First-principles data

| Crystal | Space group | Functional | Remark | ΔE_mix vs. C2/m Sc3Au2Zn4 and C2/m Sc3Au2Al4 [meV/atom] |
|---|---|---|---|---|
| Sc3Au2Al3Zn | Cm, #8 | optB86b-vdW | doubtful: it includes the strain energy of another functional's geometry | -11.26 |